DFT results

With rev-vdW-DF2, we obtain for trigonal SnPtSSe₃ (space group P3m1, No. 156) (applied [0001]–[11-20] shear of +2.25%) a density of electronic states g(E) within roughly 0.2 eV on either side of the Fermi level of 0.099 states/eV per atom, a strain energy of 0.486 meV per atom and a shearing stress (τ) of 0.307 GPa.
With MS2, we obtain for tetragonal LaAuGa₆ (space group P4/mmm, No. 123) (+3% equibiaxial strain in (001)) a density of electronic states g(E) within roughly 0.2 eV on either side of the Fermi level of 0.281 states/eV per atom.